Simulation summary

1. orthorhombic Ru2Dy5Te2 (#64): r²SCAN formation enthalpy -0.93 eV atom⁻¹